According to r2SCAN+rVV10, CO2 on clean Pt(111) (coverage 0.94 × 10¹⁴ cm⁻², molecular state) has a shortest nonbonded distance from adsorbate O to surface Pt of 3.16 Å and a largest change in C-O bond length on adsorption of 0.002 Å.

According to r2SCAN, a Ga atom (bonded to 4 O; 3.17 Å from the defect) at interstitial H (charge -1; as H on metal; nearest metals Ga at 1.5 Å, In at 3.0 Å, Ga at 3.2 Å, Ga at 3.4 Å and Ga at 3.5 Å) in amorphous InGaZnO4 with a low mass density of 4.75 g cm⁻³ (remark: not checked against measurements; a learned potential made the glass; usually not the lowest form at this charge; without the cell's charged background, about 0.2 eV higher per unit of positive charge; with the core hole its sign may differ) has an initial-state Ga 1s binding-energy shift (relative to its element's mean in the defect-free film) of -0.36 eV and an initial-state Ga 1s binding-energy shift (relative to the same atom without the defect) of -0.06 eV.

At the a collision-limit estimate on CCSD(T)//PBE0-D3(BJ) level, the gas-phase reaction ZrF(OH)3 → Zr(OH)3 + F (remark: not checked against measurements) shows a log10 of an upper bound on the high-pressure rate constant in s⁻¹ (200 °C) of -54.2, a log10 of an upper bound on the high-pressure rate constant in s⁻¹ (300 °C) of -41.9 and a log10 of an upper bound on the high-pressure rate constant in s⁻¹ (400 °C) of -33.3.

At the r2SCAN on HSE06 geometries level, a pair made of an Al-on-Ga substitution and the N self-interstitial in wurtzite gallium nitride (charge +1, spin 1, about Cs symmetry, nucleus: Al with 4 N at 1.85 to 1.90 Å, part of the defect, 2.69 Å from the atom with the most spin) (remark: the isotropic part lacks core polarization) shows an isotropic ²⁷Al hyperfine coupling a of 28.2 MHz and an axial ²⁷Al hyperfine coupling b (A∥ = a + 2b) of 4.10 MHz.

According to PBEsol, anatase-phase TiO2 in which 1 La and 1 P replace Ti atoms in a cell of 8 formula units (most stable ordering identified (P1), optimized at zero stress, undistorted anatase axes labeled so that a ≤ b, single-domain state at 0 K and fixed strain) (remark: the same calculation in r2SCAN+rVV10 missed its lab check; the anatase cell is probably only metastable; the anatase cell is partly reconstructed) has a mean static permittivity of 23.5, a static permittivity along a of 27.1, a static permittivity along b of 27.0 and a static permittivity along c of 16.4.

According to r2SCAN+rVV10, tetragonal (P42/nmc) ZrO2 with Si on 6.25% of the cation sites and Sn on 6.25% of the cation sites (stress-free, one quasi-random Zr28Si2Sn2O64 cell) (remark: not checked against measurements; the tetragonal cell is distorted, and is tetragonal only on average) has a theoretical band gap (counting any defect levels) of 4.14 eV.

At the CCSD(T)//ωB97X-D3(BJ) level, the gas-phase dissociative ionization e⁻ + BH3(SMe2) → BH3⁺ + Me2S + 2 e⁻ (remark: not checked against measurements) shows a thermochemical threshold energy at 0 K of 13.02 eV.

At the r2SCAN-D4/SMD//B3LYP-D4 with no outer waters level, the aqueous equilibrium [Cu(H2O)6]²⁺ + Br⁻ ⇌ [CuBr(H2O)4]⁺ + 2 H2O (remark: the same calculation in ωB97M-V/SMD missed its lab check; the method's mean absolute error on like measurements is 8.8 log units) shows a log10 of the binding constant at 25 °C of 10.8.

At the r2SCAN+rVV10 level, oxygen-deficient Al-doped rutile TiO2 (2 Ti-site Al and 1 O vacancy in 16 f.u.) (lowest arrangement found, (001) film at 0% biaxial strain, space group Fmm2, the ideal rutile cell's axes a ≤ b) (remark: not checked against measurements; functionals disagree on whether it's polar; undoped rutile TiO2 comes out much too soft; includes local shifts around the defects) shows a mean polar displacement of Ti along a of 0.033 Å, a mean polar displacement of Ti along b of 0.033 Å and a mean polar displacement of Ti along c of 0.000 Å.

At the HSE06 level, O_int inside the layer in free-standing BiOCl monolayer (remark: the same atoms are lower as another defect; not checked against measurements) shows a formation energy when neutral (from O2 gas) of 2.27 eV.

According to transition-state theory on optB88-vdW//r2SCAN+rVV10, the reaction W(CO)6 → W(CO)5* + CO* on pristine W(110) (lateral cell area 1.13 nm², under 10 Pa of gas) (remark: r2SCAN+rVV10 missed its lab check on sticking probabilities; a lower path may exist; other bonds change too; the adsorbed molecule has a nearly broken bond) has a log10 of the net rate per site in s⁻¹, ignoring competing reactions (150 °C) of 4.1, a log10 of the net rate per site in s⁻¹, ignoring competing reactions (250 °C) of 4.0, a log10 of the net rate per site in s⁻¹, ignoring competing reactions (350 °C) of 3.6 and a log10 of the net rate per site in s⁻¹, ignoring competing reactions (450 °C) of 3.2.

According to r2SCAN, an In atom (bonded to 5 O; to 6 O without the defect; 3.98 Å from the defect) at an O vacancy holding two H (charge 0; as two H on metals; the missing O was bonded to 3 In and 1 Zn; nearest metals In at 2.0 Å, In at 2.2 Å, In at 2.3 Å, Zn at 3.1 Å and Ga at 3.6 Å) in amorphous 2:1:1 indium-gallium-zinc oxide (remark: such values missed their lab check, which had only other elements; a learned potential made the glass) has a quadrupole coupling C_Q of ¹¹⁵In of 417 MHz and a field-gradient asymmetry η of 0.06.

At the PBEsol on HSE06 geometries level, a vacant Zr site in baddeleyite (zirconium dioxide) (charge -3, spin 1/2, about C1 symmetry, nucleus: Zr with 7 O at 2.06 to 2.28 Å, 4.08 Å from the atom with the most spin) (remark: this charge is never the stable one; the isotropic part lacks core polarization) shows an axial ⁹¹Zr hyperfine coupling b (A∥ = a + 2b) of -4.22 MHz.

At the ωB97M-V//PBE0-D3(BJ) level, gaseous Cu(dmap)2 (dmap: 1-dimethylamino-2-propoxo) shows a ground-state spin multiplicity of 2.

At the r2SCAN+rVV10 level, the reaction Ru(chd)(CO)3 → Ru(chd)(CO)2* + CO* (Ru(chd)(CO)3 = tricarbonyl(1,3-cyclohexadiene)ruthenium) on pristine Ru(0001) (in-plane cell area 1.01 nm²) (remark: this method missed its lab check on barriers) shows an activation barrier (from the adsorbed state) of 0.16 eV and a transition-state energy (relative to the separated reactants) of -4.06 eV.

According to PBE0-D3(BJ)//ωB97X-D3(BJ), the gas-phase dissociative ionization e⁻ + RuCpCl(CO) → RuCp(CO) + Cl⁺ + 2 e⁻ (remark: not checked against measurements) has a thermochemical threshold energy at 0 K of 17.01 eV.